DFT results

Crystal	Symmetry	Method	Result
LiYPb	Pnma	r²SCAN	D_calc 7.03 g/cc; formation energy with respect to competing phases -79 meV atom⁻¹; E_coh per atom 3.52 eV/atom; electronic DOS g(EF) 0.18 per eV per atom
Ti2BeAl2	No. 139	r²SCAN	D_calc 3.57 g/cc; formation energy with respect to competing phases 220 meV atom⁻¹; E_coh per atom 4.24 eV/atom; electronic DOS g(EF) 0.82 per eV per atom
AgTl3Bi	No. 38	r²SCAN	D_calc 10.90 g/cc; formation energy with respect to competing phases 122 meV atom⁻¹; E_coh per atom 2.18 eV/atom; electronic DOS g(EF) 0.44 per eV per atom
Tl3InCl4	No. 99	r²SCAN+rVV10	D_calc 6.55 g/cc; formation energy with respect to competing phases 20 meV atom⁻¹; E_coh per atom 3.02 eV/atom
YbCdGe	P-62m	r²SCAN	D_calc 8.91 g/cc; formation energy with respect to competing phases -43 meV atom⁻¹; E_coh per atom 2.93 eV/atom; electronic DOS g(EF) 0.15 per eV per atom
Ba2CuHg	No. 225	r²SCAN	D_calc 6.67 g/cc; formation energy with respect to competing phases 122 meV atom⁻¹; E_coh per atom 2.31 eV/atom; electronic DOS g(EF) 1.01 per eV per atom
PaPtP	No. 109	r²SCAN	D_calc 13.24 g/cc; E_coh per atom 6.34 eV/atom; electronic DOS g(EF) 0.482 per eV per atom
KLaGeS4	No. 4	r²SCAN+rVV10	D_calc 3.43 g/cc; formation energy with respect to competing phases -27 meV atom⁻¹; E_coh per atom 4.60 eV/atom